Computed values

Compound & Symmetry & Case & Functional & Remark & Mean electron effective mass [electron masses] \\
\hline
BaSrZnP2 & Cmc21 & - & LDA & - & 0.31 \\
Bi2Sb4SeTe8 & C2/m & two-dimensional crystal, 1 layer & r2SCAN+D3(BJ) & - & 0.11 \\
Pb2TiRuO6 & Pm & - & HSE06+D3 & - & 1.46 \\
Ga4SiGeTe2 & I-4 & - & vdW-DF-C09 & - & 0.03 \\
Ba2CdAsP & Ima2 & - & r²SCAN & - & 0.50 \\
wurtzite-derived orthorhombic ZnSnN2 & Pna21 & - & r²SCAN & - & 0.07 \\
Ba3SrZn3F14 & P31m & - & r²SCAN & - & 0.59 \\
CaSn4O9 & C2 & - & r²SCAN & - & 0.32 \\
Ba2SrTi2O7 & Cmmm & - & r²SCAN & - & 0.67 \\
Sr2CdO3 & Immm & - & GGA-PBEsol & - & 0.31 \\
Cu2SiS2Se & Imm2 & - & r²SCAN & - & 0.33 \\
CsClF2 & Pnnm & - & GGA-PBEsol & doubtful & 3.33 \\